Task: estimate the HSE06 + one-dimensional multiphonon theory result for a Fe dopant on a Ga site adjacent to a N vacancy defect in GaN (μ_tot(q = +3) = 5 μB, μ_tot(q = +2) = 4 μB, q = +2 in a metastable atomic configuration) (remark: other routes probably dominate; the repulsion is overstated; such values missed their lab check badly, and real capture can be far faster).
Answer: hole capture cross section by direct multiphonon emission at 300 K for the defect in charge state +2 7.7e-23 cm², hole capture cross section by direct multiphonon emission at 450 K for the defect in charge state +2 8.8e-22 cm², direct multiphonon rate coefficient for hole capture at T = 300 K into the defect with initial charge q = +2 7.7e-16 cm³/s and local Arrhenius activation energy of the cross-section for capturing a hole at charge +2, near 300 K 0.18 eV

Task: estimate the HSE result for interstitial indium near the interface between amorphous Al₂O₃ and the underlying amorphous InGa₃Zn₂O₈ (1.0 Å into the amorphous Al2O3 from interface 1, bonded to 4 O at charge +3) (remark: one site in one model; the defect moves or rebonds away from this site).
Answer: integrated spin density in charge state +3 0.00 μ_B, d_min of the In atom (bond to O, q = +3) 2.032 Å and IAO atomic charge of In for the defect in charge state +3 1.34 e

Task: estimate the PBEsol on HSE06 geometries result for a Re dopant on a Mg site in MgO (S = 1 center, net charge +3, near-D4h geometry).
Answer: integrated spin density summed over all Mg sites 0.04 electrons, integrated spin density summed over all O sites 0.61 electrons and integrated spin density summed over all Re sites 1.34 electrons

Task: estimate the harmonic transition-state theory on optB88-vdW//rev-vdW-DF2 result for the surface step Mo(acac)3* → Mo(acac)2* + acac* on a slab of Mo(110) carrying 4.6 preadsorbed CH₃ per nm² (1.75 nm² cell, acac: acetylacetonate) (remark: the same calculation in rev-vdW-DF2 missed its lab check on clean surfaces' barriers; any barrier to entering the layer is left out; may be too fast, as any rise to the separated fragments isn't counted).
Answer: decadic logarithm of the reactive sticking coefficient at 300 °C in the absence of blocking by the layer 0.0

Task: estimate the r²SCAN result for an In atom (bonded to 6 O and 1 H; to 6 O without the defect; 2.43 Å from the defect) at interstitial H (charge -1; as H on metal; nearest metals In at 2.0 Å, In at 2.1 Å, In at 2.1 Å, In at 2.4 Å and In at 4.0 Å) in amorphous In-Ga-O with In:Ga = 3:1 (remark: such values missed their lab check, which had only other elements; a learned potential made the glass; usually not the lowest form at this charge).
Answer: ¹¹⁵In quadrupole coupling C_Q (eQV_zz/h) -206 MHz and asymmetry η_Q of the quadrupole coupling tensor 0.32

Task: estimate the TASK result for C on Ga's site with added H near the interface of Al2O3 on GaN(0001) (3.3 Å into the GaN from its (0001) gallium-face interface with Al₂O₃ (interface 1)) (remark: one site in one model; the passivant doesn't stay bonded at the defect; includes a wider rearrangement of the stack; involves a charge at which the stack's own anions bond to each other; the same calculation in HSE06 missed its lab check).
Answer: +4/+2 trap level above the GaN valence band edge 0.05 eV

Q: What does GGA-PBEsol give for randomly placed In atoms on Al sites in Al3Sc in Pm-3m (25.0 per 100 lattice sites, or 33% of the Al sites)?
A: The RMS atomic displacement from lattice sites is 0.08 Å and the maximum principal strain relative to the perfect crystal at equal volume, in any cell, ±2 percentage points is 0.1 %.

Q: What does HSE06 on r2SCAN geometries give for Si3Ge (P-4m2) with Tl on 2.08% of the Si sites (7.5×10²⁰ cm⁻³) (ordered alloy, periodic array of neutral dopants, site beside 2 Si and 2 Ge, at the undoped r2SCAN lattice, site symmetry mm2, no spin-orbit coupling) (remark: not checked against measurements; another form is close in energy, and other methods may prefer it)?
A: The energy of the conduction valley at 0.33 of the way from Γ to Z relative to the band edge in the undoped host is 0.179 eV and the change in the conduction valley energy at 0.33 of the Γ→Z path relative to the band edge due to doping is 0.002 eV.